First-principles data

Compound & Symmetry & System & Theory & Remark & Result \\
\hline
CdZrZn2 & P4/mmm & - & PBEsol & - & bulk elastic modulus 95 GPa \\
Ag2PbGeCl6 & R3 & - & MACE-MPA-0 (machine-learned potential) & - & bulk elastic modulus 13 GPa \\
Sr$_2$ZnGa$_3$ & Cm, #8 & - & r2SCAN & - & enthalpy of formation -0.5 eV per atom \\
TaPt$_2$ & Cmcm, #63 & uniaxial strain ∥ [100]: +0.75% & HSE06 & without LO-TO splitting & highest optical phonon frequency at Γ 182 cm^-1 \\
Pb$_3$Sn$_2$SeTe$_4$ & I4mm, #107 & uniaxial strain ∥ [100]: +2.4% & r²SCAN+rVV10 & doubtful: the gap is so narrow that the bands may be crossed or inverted & theoretical band gap 0.1 eV \\
CdGeBr$_6$ & R-3, #148 & cell parameters taken from CdSiBr$_6$ & PBEsol & without LO-TO splitting & highest optical phonon frequency at Γ 208 cm^-1 \\
CoPtFe & Imm2, #44 & - & PET-OMat-S (machine-learned potential) & - & bulk elastic modulus 189 GPa \\
Ru$_2$Pt & P-6m2, #187 & - & r2SCAN & - & enthalpy of formation 0.0 eV per atom \\
Sn2SSeTe2 & P3m1 & - & r²SCAN+rVV10 & doubtful: it relaxed to a cell whose proportions differ from the given one's by over 8% & frequency of the lowest Γ-point optical mode (negative values denote imaginary frequencies) 24.49 cm^-1 \\
LaIrGe$_2$Sn & I4mm, #107 & - & r2SCAN & - & electronic DOS in a window of about ±0.2 eV centered on the Fermi energy 0.340 states/eV per atom \\
MgLa$_3$N & Pm-3m, #221 & - & HSE06 & - & theoretical band gap 0.0 eV \\
CaAgSeCl & R-3m, #166 & - & HSE06+D3 & - & frequency of the lowest Γ-point optical mode (negative values denote imaginary frequencies) 46.29 cm^-1 \\